Q: What does r2SCAN meta-GGA give for the (101) surface plane of lanthanum vanadium oxide (LaV3O9) [P21/m]?
A: The surface energy is 0.5 J/m².

Q: What does r2SCAN meta-GGA give for the (100) surface plane of strontium gallium oxide (Sr3Ga2O6) [I4/mmm]?
A: The surface energy is 1.0 J/m².

Task: estimate the r2SCAN meta-GGA result for the (221) surface of Nb3Al2N [P4132].
Answer: surface energy 2.2 J/m²

Q: What does r2SCAN meta-GGA give for the (11-1) surface plane of CuAlSeS [Cc]?
A: The surface energy is 0.5 J/m².

Q: What does r2SCAN+rVV10 give for the (201) surface plane of Ba3Pd2Cu intermetallic [Pnma]?
A: The surface energy is 0.6 J/m².

Q: What does r2SCAN meta-GGA give for the (112) surface of YPdSn2 [Cmcm]?
A: The surface energy is 0.8 J/m².

Q: What does r2SCAN meta-GGA give for the (100) surface plane of Cu4ScAl3(SO4)8 [C2/m]?
A: The surface energy is 0.4 J/m².

Task: estimate the r2SCAN meta-GGA result for the (120) surface plane of Y2Pd5Zn5 intermetallic [Pmmm].
Answer: surface energy 1.3 J/m²

Q: What does r2SCAN meta-GGA give for the (10-11) surface plane of MgAu2Ga intermetallic [P63/mmc]?
A: The surface energy is 1.0 J/m².

Task: estimate the r2SCAN meta-GGA result for the (0001) surface plane of Dy2Fe14Al3 intermetallic [R-3m].
Answer: surface energy 1.9 J/m²

Q: What does r2SCAN meta-GGA give for the (130) surface plane of barium dysprosium copper telluride (BaDyCuTe3) [Cmcm]?
A: The surface energy is 0.4 J/m².

Q: What does r2SCAN+rVV10 give for the (021) surface plane of silver tin telluride (Ag2SnTe3) [Cc] (remark: perhaps lowered by a distortion)?
A: The surface energy is 0.4 J/m².

Q: What does r2SCAN+rVV10 give for the (10-10) surface plane of YGa3 intermetallic [P63/mmc]?
A: The surface energy is 1.2 J/m².

Task: estimate the r2SCAN meta-GGA result for the (02-21) surface plane of La2Rh3Cu intermetallic [R-3m].
Answer: surface energy 1.4 J/m²

Q: What does r2SCAN meta-GGA give for the (032) surface plane of W11Al4 intermetallic [P-1]?
A: The surface energy is 2.7 J/m².

Task: estimate the r2SCAN meta-GGA result for the (100) surface of MgCu4Sb [F-43m].
Answer: surface energy 0.9 J/m²

Task: estimate the r2SCAN meta-GGA result for the (310) surface of Nb4CoSi [P4/mcc] (no spin).
Answer: surface energy 2.8 J/m²

Task: estimate the r2SCAN+rVV10 result for the (100) surface plane of mercury indium gallium selenide (HgInGaSe4) [I-4].
Answer: surface energy 0.5 J/m²

Task: estimate the r2SCAN meta-GGA result for the (210) surface of Mg4TeO7 [F-43m] (remark: may be polar).
Answer: surface energy 1.0 J/m²

Task: estimate the r2SCAN meta-GGA result for the (021) surface plane of CaPtZn intermetallic [Cmcm].
Answer: surface energy 1.0 J/m²

Q: What does r2SCAN meta-GGA give for the (001) surface plane of magnesium nickel oxide (MgNiO2) [P4/mmm]?
A: The surface energy is 1.2 J/m².

Task: estimate the r2SCAN meta-GGA result for the (10-1) surface plane of gallium hafnium nitride (GaHf6N3) [P21/m].
Answer: surface energy 2.0 J/m²

Q: What does RPBE give for the (010) surface plane of Cu17Ag23 intermetallic [P1]?
A: The surface energy is 0.7 J/m².

Q: What does r2SCAN meta-GGA give for the (30-1) surface plane of GaAl31Sb16P16 [C2]?
A: The surface energy is 1.0 J/m².

Task: estimate the r2SCAN+D4 result for the (10-17) surface plane of silver hafnium bromide (Ag2HfBr6) [R-3].
Answer: surface energy 0.1 J/m²

Task: estimate the r2SCAN meta-GGA result for the (103) surface plane of strontium platinum silicide (SrPtSi3) [I4mm].
Answer: surface energy 1.1 J/m²

Task: estimate the r2SCAN meta-GGA result for the (331) surface plane of Zr6Ni16Al7 intermetallic [Fm-3m] (spin-restricted).
Answer: surface energy 2.2 J/m²

Task: estimate the r2SCAN meta-GGA result for the (010) surface of Sr2Sn(OH)8 [P21/c].
Answer: surface energy 0.4 J/m²

Task: estimate the r2SCAN meta-GGA result for the (100) surface plane of silver beryllium tin sulfide (Ag2BeSnS4) [I-4].
Answer: surface energy 0.6 J/m²

Task: estimate the r2SCAN meta-GGA result for the (10-10) surface of LaPd3Pt2 [P6/mmm].
Answer: surface energy 1.5 J/m²

Q: What does r2SCAN meta-GGA give for the (11-22) surface plane of yttrium zirconium nickel boride (YZrNi8B2) [P6/mmm] (spin-restricted)?
A: The surface energy is 2.2 J/m².

Q: What does r2SCAN+rVV10 give for the (111) surface plane of MgCuIn intermetallic [F-43m]?
A: The surface energy is 1.0 J/m².